We ran WC on an isolated sheet of hafnium silicon telluride (HfSiTe) (remark: doubtful) and found that its density of states within about 0.2 eV of the Fermi level is 0.315 states/eV per atom.
We ran DFT (PBE) on AgCdInSb₂ (Cmc2₁, no. 36) (-1% biaxial strain in the (001) plane) and found that its density of states within about 0.2 eV of the Fermi level is 0.365 states/eV per atom, its energy relative to the unstrained cell is 1.340 meV/atom and its mean in-plane stress, positive in tension is -0.799 GPa.
We ran rSCAN on Sn2GeC (P3m1) and found that its density of states within about 0.2 eV of the Fermi level is 0.209 states/eV per atom and its mean Fermi velocity is 4.395 10⁵ m/s.
When Li₄GaH₄ (I4/m, no. 87) is calculated with DFT (PBEsol), the density of states within about 0.2 eV of the Fermi level is 0.095 states/eV per atom.
When AgCuSn (I4mm, no. 107) (at 16 GPa) is calculated with r²SCAN+SOC, the density of states within about 0.2 eV of the Fermi level is 0.235 states/eV per atom and the mean Fermi velocity is 11.17 10⁵ m/s.
When ScTaB₄ (Pmmm, no. 47) is calculated with revPBE, the density of states within about 0.2 eV of the Fermi level is 0.115 states/eV per atom.
We ran DFT (PBEsol) on Ba₂Sn₃ (Immm, no. 71) (+1.6% biaxial strain in the (010) plane, other dimensions held) and found that its density of states within about 0.2 eV of the Fermi level is 0.580 states/eV per atom, its energy relative to the unstrained cell is 4.413 meV/atom and its mean in-plane stress, positive in tension is 1.254 GPa.
When WTiGe2 (Pmm2) (-0.75% uniaxial strain along [001]) is calculated with r²SCAN+rVV10, the density of states within about 0.2 eV of the Fermi level is 0.386 states/eV per atom and the mean Fermi velocity is 6.282 10⁵ m/s.